{"compound": "Cd3ZnS2Te2", "space_group": "Pmm2", "system": "neutral Cd vacancy (next to 4 Te), 32-atom cell", "method": "r2SCAN+rVV10", "remark": "doubtful: the moment doesn't fit the electron count, so bands are partly filled on this k-mesh", "total magnetization of the cell [Bohr magnetons]": 0.667, "largest local magnetic moment (spin contribution) [Bohr magnetons]": 0.174}
{"compound": "wolframite indium niobate", "system": "Ag_{In}, 25% Ag", "method": "GGA-PBEsol", "remark": "doubtful: the cells may be in different spin or electronic states, so their differences needn't come from the stated change", "total magnetization of the cell [Bohr magnetons]": 1.982}